According to r2SCAN+rVV10, monoclinic HfMoSe3Te in Pm has a volumetric mass density of 7.127 g cm⁻³, a mean NN distance of 2.636 angstrom, an a of 6.297 angstrom, a cell length b of 3.755 angstrom, a lattice parameter c of 12.59 angstrom and a cell angle beta (conventional cell) of 90.41 deg.
At the HSE06 level, CaCl$_6$Ni in #148 shows a volumetric mass density of 2.739 g cm⁻³, a mean NN distance of 2.290 angstrom, an a of 6.189 angstrom, a lattice parameter c of 17.07 angstrom and an average first-shell bond length around the Cl site of 2.216 angstrom.
At the r2SCAN+rVV10 level, GeH$_4$ in #63 shows a volumetric mass density of 3.019 g cm⁻³, a mean NN distance of 1.063 angstrom, an a of 3.912 angstrom, a cell length b of 10.28 angstrom and a lattice parameter c of 4.195 angstrom.
According to r²SCAN, AgAs$_2$Sc$_3$Te$_2$ in #115 has a volumetric mass density of 4.665 g cm⁻³, a mean NN distance of 2.697 angstrom, an a of 4.852 angstrom, a lattice parameter c of 9.796 angstrom and an average distance from the Sc site to its 4 nearest neighbors of 2.688 angstrom.
According to PBEsol, Cd$_2$Mn in #123 (remark: not the ground state) has a volumetric mass density of 7.340 g cm⁻³, a mean NN distance of 2.747 angstrom, an a of 4.649 angstrom, a lattice parameter c of 2.929 angstrom and an average distance from the Cd site to its 10 nearest neighbors of 3.000 angstrom.
According to HSE06, PbCdSe2 in I-42d has a volumetric mass density of 5.795 g cm⁻³, a mean NN distance of 2.748 angstrom, an a of 6.567 angstrom, a lattice parameter c of 12.69 angstrom and an average distance from the Pb site to its 4 nearest neighbors of 2.960 angstrom.
At the r2SCAN+D3(BJ) level, TiSn2Te6 in R-3 shows a volumetric mass density of 6.368 g cm⁻³, a mean NN distance of 2.821 angstrom, an a of 7.194 angstrom, a lattice parameter c of 18.34 angstrom and an average distance from the Te site to its 3 nearest neighbors of 2.910 angstrom.
At the r²SCAN level, W5Al2C3 in R-3m shows a volumetric mass density of 13.15 g cm⁻³, a mean NN distance of 2.249 angstrom, an a of 3.022 angstrom, a lattice parameter c of 48.34 angstrom and an average first-shell bond length around the W site of 2.135 angstrom.
According to r²SCAN, ordered Ge$_{0.25}$Si$_{0.75}$O$_2$ in #10 has a volumetric mass density of 4.825 g cm⁻³, a mean NN distance of 1.786 angstrom, an a of 4.236 angstrom, a cell length b of 2.724 angstrom, a lattice parameter c of 8.495 angstrom and a cell angle beta (conventional cell) of 90.25 deg.
At the r²SCAN level, Cd$_6$PtRh$_2$ in #164 shows a volumetric mass density of 11.09 g cm⁻³, a mean NN distance of 2.780 angstrom and an a of 4.628 angstrom.
At the HSE06 level, Al$_5$B$_2$GaN$_8$ in #156 shows a volumetric mass density of 3.733 g cm⁻³, a mean NN distance of 1.762 angstrom, an a of 2.992 angstrom, a lattice parameter c of 19.41 angstrom and an average distance from the Ga site to its 4 nearest neighbors of 1.892 angstrom.
According to r²SCAN, Al6P4SbAs in C222 has a volumetric mass density of 3.002 g cm⁻³, a mean NN distance of 2.414 angstrom, an a of 5.627 angstrom, a cell length b of 16.86 angstrom, a lattice parameter c of 5.626 angstrom and an average distance from the Al site to its 4 nearest neighbors of 2.437 angstrom.
At the r²SCAN level, PZr$_3$ in #82 shows a volumetric mass density of 6.376 g cm⁻³, a mean NN distance of 2.715 angstrom, an a of 10.90 angstrom, a lattice parameter c of 5.338 angstrom and an average distance from the P site to its 9 nearest neighbors of 2.789 angstrom.
According to r²SCAN, PtS$_4$Zr in #109 has a volumetric mass density of 5.523 g cm⁻³, a mean NN distance of 2.403 angstrom, an a of 8.065 angstrom, a lattice parameter c of 7.665 angstrom and an average distance from the Zr site to its 6 nearest neighbors of 2.527 angstrom.
According to r²SCAN, Au$_6$GeIn in #47 has a volumetric mass density of 15.38 g cm⁻³ and a mean NN distance of 2.802 angstrom.
According to r²SCAN, Al$_4$FeSc$_2$Sn$_2$ in #139 has a volumetric mass density of 4.804 g cm⁻³, a mean NN distance of 2.667 angstrom, an a of 4.189 angstrom, a lattice parameter c of 19.35 angstrom and an average distance from the Sn site to its 9 nearest neighbors of 2.974 angstrom.